Computed values

Compound & Symmetry & Method & Remark & Formation energy [eV/atom] \\
\hline
LuMoN2 & R-3m & WC & doubtful: it includes the strain energy of another functional's geometry & -1.14 \\
Ca3Zn2As4 & C2/m & SOGGA & - & -0.81 \\